Simulation summary

Formula & Space group & Theory & Result \\
\hline
CaCo2Si2N & I4/mmm & DFT (r2SCAN) & reflectivity at 450 nm 37 %; reflectivity at 550 nm 39 %; reflectivity at 633 nm 40 %; reflectivity at 650 nm 40 % \\
CaLaIr$_{4}$Si$_{4}$ & P4/mmm & DFT (r2SCAN) & absolute value of eQV_zz/h at the lanthanum nucleus 47.4 MHz; highest zero-field quadrupole resonance frequency of the La nuclei 10.2 MHz \\
NaTl2CeI6 & R3 & r²SCAN+U & magnetic moment per atom 0.10 μB per atom \\
NaCu2RuCl8 & P-1 & r²SCAN+U+rVV10 & V$_{zz}$ at the Na nucleus 0.60 ×10²¹ V/m²; (V$_{xx}$ − V$_{yy}$)/V$_{zz}$ at the Na site 0.33; absolute value of eQV_zz/h at the sodium nucleus 1.51 MHz; highest zero-field quadrupole resonance frequency of the Na nuclei 0.771 MHz; V$_{zz}$ at the Cu nucleus -6.64 ×10²¹ V/m²; (V$_{xx}$ − V$_{yy}$)/V$_{zz}$ at the Cu site 0.43 \\